Computed values

According to r2SCAN, YMo2N3 in P-3 has a volume of 12.2 Å³ per atom.
According to r²SCAN+U, Be4Al5V3O16 in Pm has an energy of formation of -3.07 eV per atom.